According to GW (G0W0@PBE), LiF (+1% uniaxial deformation along [001], cell otherwise fixed) has a calculated direct gap E<sub>g</sub>,dir of 13.20 eV. In the lab, unstrained LiF (rock salt, Fm-3m) shows a band gap of 13.7 eV (mostly low-temperature values).